Simulation summary

* zirconium nickel antimonide (Zr2Ni2Sb) (space group #127), (101) slab, 9.6 Å film: HSEsol (remark: doubtful: it includes the strain energy of another functional's geometry) surface energy per unit area 1.88 J/m²
* TiCu3 intermetallic (space group #59), (100) slab, 4.3 Å film: PET-OMAD-S (machine-learned potential) surface energy per unit area 1.79 J/m²
* ZnGeO3 (space group Pnma), (100) surface, 5.1 Å film: MS-B86bl (remark: doubtful: it includes the strain energy of another functional's geometry) surface energy per unit area 0.68 J/m²
* PdNi5 intermetallic (space group #189), (10-10) slab, 7.5 Å film: r2SCAN (remark: doubtful: it includes the strain energy of another functional's geometry) surface energy per unit area 2.17 J/m²